Calculated properties

a mean-field microkinetic model on r²SCAN+rVV10//rev-vdW-DF2 (worse than guessing on published processes) gives thermal ALD of Ru on Ru(0001) from Ru(PhEt)(chd), then HCOOH (doses: 10 Pa for 2 s then 100 Pa for 10 s, with 5 s purges, PhEt: ethylbenzene, chd: 1,3-cyclohexadiene) (remark: this model missed its lab check; the model has no sink for the precursor's carbon, so any that stays limits growth; self-limited growth, with solid C favoured; the cycles swing, perhaps falsely, and their mean is taken) a net per-cycle Ru growth at 400 °C of 0.74 atoms/nm².